- monoclinic ordered Sn$_{0.5}$Ge$_{1.5}$C (Cm), 8 GPa: LDA density of electronic states g(E) within roughly 0.2 eV on either side of the Fermi level 0.226 states/eV per atom
- tetragonal GaMnV (I4mm), uniaxially strained by -1.5% along [001]: r2SCAN mean strain normal to the load axis 0.454 %
- NbWRhAl (P4mm): HSE06 density of electronic states g(E) within roughly 0.2 eV on either side of the Fermi level 0.597 states/eV per atom, avg. Fermi velocity v$_F$ 3.803 10⁵ m/s
- hexagonal TiSc$_2$O (P6$_3$/mmc), lattice parameters set to Sc$_2$ZrO values: r2SCAN computed bandgap 0.00 eV
- monoclinic ordered Cs$_{1.5}$Rb$_{0.5}$LiP (Pm), uniaxially strained by -1.5% along [100]: HSE06 computed bandgap 1.61 eV
- orthorhombic BiY$_2$La$_2$Sb (Imma): r2SCAN average nearest-neighbor distance around Sb (CN = 9) 3.348 Å
- orthorhombic Al$_5$Co (Pmmm): HSE06 Debye characteristic temperature from elastic data 529.8 K
- RbCsMgCl4 (I4mm): r2SCAN computed bandgap 5.62 eV
- monoclinic ordered Ga$_{0.25}$Al$_{0.75}$As$_{0.75}$Sb$_{0.25}$ (Cm): rSCAN (remark: doubtful: it includes the strain energy of another functional's geometry) formation enthalpy -0.50 eV atom⁻¹
- monoclinic Cd$_2$PbSeTe$_2$ (Cm), uniaxially strained by +0.75% along [010]: r2SCAN lowest ω$_{opt}$(Γ) (< 0 if imaginary) 23.41 cm⁻¹, ε$_∞$ (isotropic average) 7.465, zero-frequency electronic refractive index (directional average) 2.732
- rhombohedral tantalum monoxide (TaO) (R-3m), 8 GPa: PBEsol lowest ω$_{opt}$(Γ) (< 0 if imaginary) 205.9 cm⁻¹
- hexagonal ordered Cs$_{0.5}$Rb$_{0.5}$YO$_2$ (P-6m2): N12 computed bandgap 3.20 eV